DFT results

formula	symmetry	system	method	remark	result
MgInAl	P4/nmm	(100) surface, 7.7 Å film	HSE12s	-	calculated band gap 0.00 eV
Fe2Zr3Si4	-	(010) film, about 8 Å thick (on the ordered crystal's own axes), with Co for the outermost Fe	DFT (r2SCAN)	doubtful	work function 4.39 eV